First-principles data

* gas-phase silylation reaction SiHCl₃ + SiH₄ → SiH₃SiHCl₂ + HCl: r2SCAN-D4//ωB97X-D3(BJ) (remark: not checked against measurements) Δ_rH(298 K) 95.8 kJ mol⁻¹
* gas-phase reaction Al(CH3CH(CH2)CH3)Br2 → AlHBr2 + CH3C(CH2)CH3: r2SCAN-D4//PBE0-D3(BJ) (remark: the same calculation in ωB97M-V missed its lab check) Δ_rH(298 K) 115.2 kJ mol⁻¹
* gas-phase reaction SiCl3OCH3 → SiHCl3 + HCHO: ωB97M-V//PBE0-D3(BJ) Δ_rH(298 K) 199.7 kJ mol⁻¹
* gas-phase ligand exchange CuI + SiH3N(CH3)2 → Cu(N(CH3)2) + SiH3I: PBE0-D3(BJ)//ωB97X-D3(BJ) (remark: not checked against measurements) Δ_rH(298 K) 157.6 kJ mol⁻¹
* gas-phase reaction Mo(CH2CHCH2)Cp(CO)2 → Mo(CH2CHCH2)(CO)2 + Cp: r2SCAN-D4//PBE0-D3(BJ) (remark: not checked against measurements; a ground state's spin is unsure) Δ_rH(298 K) 451.2 kJ mol⁻¹
* gas-phase reaction WO2(OiPr)2 → WO2H(OiPr) + Me2CO: ωB97M(2)//PBE0-D3(BJ) (remark: not checked against measurements) ΔH_rxn at 298 K 168.3 kJ mol⁻¹
* gas-phase reaction Co(CH2CHCH2)(CO)3 → Co(CO)3 + CH2CHCH2: CCSD(T)//PBE0-D3(BJ) (remark: not checked against measurements; a large T1 diagnostic; the program warned about an electronic state) Δ_rH(298 K) 279.3 kJ mol⁻¹
* gas-phase reaction Al(CH3)3 + Si(OH)(CH3)(OSiH3)2 → Al(OSi(CH3)(OSiH3)2)(CH3)2 + CH4, second reactant: a molecular model of a silanol beside a methyl; surface modeled: a low-k organosilicate: PW6B95-D3(BJ)//ωB97X-D3(BJ) (remark: not checked against measurements; the new group bends back onto the metal, which a surface may not allow) Δ_rH(298 K) -188.0 kJ mol⁻¹
* gas-phase insertion reaction of SiCl₂ with TiI₄ giving Ti(SiCl₂I)I₃: ωB97M-V//ωB97X-D3(BJ) (remark: this method missed its lab check on transition metals' reaction enthalpies; a species has a lower, rearranged form) Δ_rH(298 K) -76.7 kJ mol⁻¹, Gibbs free energy of the products relative to the reactants at 100 °C and 1 bar -15.7 kJ mol⁻¹, Gibbs free energy of the products relative to the reactants at 200 °C and 1 bar 1.8 kJ mol⁻¹, Gibbs free energy of the products relative to the reactants at 300 °C and 1 bar 19.3 kJ mol⁻¹, Gibbs free energy of the products relative to the reactants at 400 °C and 1 bar 36.7 kJ mol⁻¹
* gas-phase reaction Ru(EtCp)2 → Ru(cyclo[C(CH2)CHCHCHCH])(EtCp) + CH3: r2SCAN-D4//PBE0-D3(BJ) (remark: not checked against measurements) Δ_rH(298 K) 297.1 kJ mol⁻¹
* gas-phase reaction Si(CH3)3(OCH(CH2N(CH3)2)(CH3)) → Si(CH3)3(OCHCH3) + CH3N(CH2)CH3: ωB97M(2)//PBE0-D3(BJ) (remark: not checked against measurements) Δ_rH(298 K) 329.1 kJ mol⁻¹
* gas-phase ligand-exchange reaction WO₂Cl₂ + Si₂H₆ → WH(O)₂Cl + SiH₃SiH₂Cl: r2SCAN-D4//ωB97X-D3(BJ) (remark: not checked against measurements) Δ_rH(298 K) 52.6 kJ mol⁻¹
* gas-phase reaction AsH2(nPr) → AsH3 + propene: PBE0-D3(BJ) (remark: not checked against measurements) ΔH_rxn at 298 K 98.1 kJ mol⁻¹, ΔrS(298 K, 1 bar) 154 J/(mol K)
* the gas-phase reaction ZnH(SH) → Zn + H2S: r2SCAN-D4//PBE0-D3(BJ) (remark: not checked against measurements) ΔH_rxn at 298 K 93.5 kJ mol⁻¹
* gas-phase reaction Al(iPr-amd)(CH3)2 → Al(iPr-amd) + C2H6, iPr-amd: N,N'-diisopropylacetamidinate: rev-vdW-DF2//PBE0-D3(BJ) (remark: not checked against measurements) Δ_rH(298 K) 173.6 kJ mol⁻¹
* the gas-phase reaction Si(NMe2)3(NiPr2) → Si(NHiPr)(NMe2)3 + propene: ωB97M(2)//PBE0-D3(BJ) (remark: not checked against measurements) ΔH_rxn at 298 K 50.5 kJ mol⁻¹
* gas-phase reaction Si(CH3)3(N(CH3)2) + SiF(OSiH3)3 → SiF(CH3)3 + Si(OSiH3)3(N(CH3)2), second reactant: a molecular model of a fluoride; surface modeled: silica: ωB97M-V//ωB97X-D3(BJ) (remark: not checked against measurements) Δ_rH(298 K) -19.0 kJ mol⁻¹, Gibbs free energy of the products relative to the reactants at 100 °C and 1 bar -18.8 kJ mol⁻¹, Gibbs free energy of the products relative to the reactants at 200 °C and 1 bar -18.7 kJ mol⁻¹, Gibbs free energy of the products relative to the reactants at 300 °C and 1 bar -18.6 kJ mol⁻¹, Gibbs free energy of the products relative to the reactants at 400 °C and 1 bar -18.5 kJ mol⁻¹
* the gas-phase reaction IrBr3 + NH3 → IrBr2(NH2) + HBr: r2SCAN-D4//PBE0-D3(BJ) (remark: not checked against measurements; a ground state's spin is unsure) ΔH_rxn at 298 K 28.1 kJ mol⁻¹
* gas-phase reaction SeH(SiH3) → Se + SiH4: PBE0-D3(BJ) (remark: not checked against measurements) ΔH_rxn at 298 K 258.5 kJ mol⁻¹, ΔrS(298 K, 1 bar) 95 J/(mol K)
* the gas-phase reaction MoOCl4 → MoCl4 + O: optB88-vdW//PBE0-D3(BJ) (remark: not checked against measurements) Δ_rH(298 K) 540.9 kJ mol⁻¹
* gas-phase oxidative-addition pathway from RhCl₃ + SiH₄ to RhH(SiH₃)Cl₃: PBE0-D3(BJ)//ωB97X-D3(BJ) (remark: the same calculation in ωB97M-V missed its lab check on transition metals' reaction enthalpies; a ground state's spin is unsure; a species has a lower, rearranged form; the bond is only partly broken in the product) Δ_rH(298 K) -82.6 kJ mol⁻¹
* gas-phase reaction Ti(iBu)(OMe)3 → TiH(OMe)3 + Me2C=CH2: ωB97M-V//PBE0-D3(BJ) (remark: not checked against measurements) ΔH_rxn at 298 K 102.1 kJ mol⁻¹, G(products) − G(reactants) at 298 K and 1 bar 51 kJ mol⁻¹, G(products) − G(reactants) at 500 K and 1 bar 14 kJ mol⁻¹, G(products) − G(reactants) at 700 K and 1 bar -22 kJ mol⁻¹
* gas-phase reaction Nb(CH3)3Cl2 → Nb(CH2)(CH3)Cl2 + CH4: r2SCAN+rVV10//PBE0-D3(BJ) (remark: not checked against measurements) Δ_rH(298 K) 44.1 kJ mol⁻¹
* gas-phase reaction Al(CH3)2I → Al(CH3) + CH3I: r2SCAN+rVV10//PBE0-D3(BJ) (remark: not checked against measurements) Δ_rH(298 K) 336.5 kJ mol⁻¹
* gas-phase abstraction pathway from Al(CH₃)₂Cl + H to Al(CH₂)(CH₃)Cl + H₂: PW6B95-D3(BJ)//ωB97X-D3(BJ) Δ_rH(298 K) -18.7 kJ mol⁻¹
* protonolysis channel of the gas-phase MoF₆ + (CH₃)₃CNH₂ reaction leading to Mo((CH₃)₃CNH)F₅ + HF: r2SCAN-D4//ωB97X-D3(BJ) (remark: the same calculation in ωB97M-V missed its lab check on transition metals' reaction enthalpies) Δ_rH(298 K) 16.0 kJ mol⁻¹
* gas-phase reaction Ti(CH3CH(CH3)O)4 → TiH(CH3CH(CH3)O)3 + CH3C(CH3)O: optB88-vdW//PBE0-D3(BJ) (remark: not checked against measurements) Δ_rH(298 K) 196.3 kJ mol⁻¹
* gas-phase reaction Sb(SiMe3)3 + HF → Sb(SiMe3)2F + SiHMe3: r2SCAN-D4//PBE0-D3(BJ) (remark: not checked against measurements) ΔH_rxn at 298 K 16.6 kJ mol⁻¹
* the gas-phase reaction RhCl(CO)2 → RhCl(CO) + CO: CCSD(T)//PBE0-D3(BJ) (remark: not checked against measurements; spin-orbit coupling is treated only roughly) Δ_rH(298 K) 195.4 kJ mol⁻¹
* gas-phase reaction TaF5 + NH3 → TaF4(NH2) + HF: ωB97M-V//PBE0-D3(BJ) (remark: not checked against measurements) ΔH_rxn at 298 K 52.9 kJ mol⁻¹, G(products) − G(reactants) at 298 K and 1 bar 53 kJ mol⁻¹, G(products) − G(reactants) at 500 K and 1 bar 52 kJ mol⁻¹, G(products) − G(reactants) at 700 K and 1 bar 51 kJ mol⁻¹
* gas-phase reaction CoO → Co + O: r2SCAN-D4//PBE0-D3(BJ) (remark: not checked against measurements) Δ_rH(298 K) 435.7 kJ mol⁻¹
* gas-phase ligand exchange Al(CH3CH(CH3)O)(CH3)2 + AlCl3 → Al(CH3CH(CH3)O)(CH3)Cl + Al(CH3)Cl2: ωB97M-V//ωB97X-D3(BJ) (remark: not checked against measurements) Δ_rH(298 K) -29.8 kJ mol⁻¹, Gibbs free energy of the products relative to the reactants at 100 °C and 1 bar -27.8 kJ mol⁻¹, Gibbs free energy of the products relative to the reactants at 200 °C and 1 bar -27.3 kJ mol⁻¹, Gibbs free energy of the products relative to the reactants at 300 °C and 1 bar -26.8 kJ mol⁻¹, Gibbs free energy of the products relative to the reactants at 400 °C and 1 bar -26.2 kJ mol⁻¹